Computed values

Formula & Symmetry & Case & Method & Remark & Calculated surface bandgap E$_{g}$ [eV] \\
\hline
Sr$_{4}$IrO$_{6}$ & R-3c, #167 & (01-12) surface plane, half a plane of Sr termination above O & r2SCAN & The ionisation energy lies outside the usual range, so it may be wrong & 0.15 \\
KNH$_{2}$ & P2$_{1}$/m, #11 & (001) surface plane, 2 H termination above N & r2SCAN+rVV10 & - & 2.74 \\